DFT results

association complex formed by IrH3F3 and AlH3 in the gas phase before they exchange ligands to yield IrH4F2 and AlH2F, S = 3/2
functional: ωB97X-D3(BJ)
F-Al distance (additional bond between the two reactants): 1.82 Å
F-Al Mayer bond order (additional bond between the two reactants): 0.62
total Hirshfeld charge on the first reactant's atoms: -0.09 e
net spin population on the first reactant's atoms: 2.03